Formula	Space group	Functional	Bulk modulus B_0 [GPa]
WPt3	C2/m	r2SCAN meta-GGA	300
Pd3MgS4	No. 139	r2SCAN meta-GGA	116
La2NS	No. 227	r2SCAN meta-GGA	102
nickel metavanadate	No. 12	r2SCAN+U+rVV10	102